Simulation summary

When Ga at an Ru site in a-Ru<sub>72</sub>B<sub>28</sub> (mean over sites) is calculated with RPBE on r2SCAN geometries (remark: not checked against measurements; a learned potential made the glass; some hops end in hardly any well; only 2 sites gave a value; sites were chosen for an easy hop of the host's atom), the vacancy-mediated migration barrier into an adjacent Ru vacancy is 0.47 eV.
When P at an Ru site in a-Ru<sub>37</sub>Ta<sub>37</sub>N<sub>26</sub> (mean over sites) is calculated with DFT-r2SCAN (remark: not checked against measurements; a learned potential made the glass; only 2 sites gave a value; sites were chosen for an easy hop of the host's atom), the vacancy-mediated migration barrier into an adjacent Ru vacancy is 1.39 eV.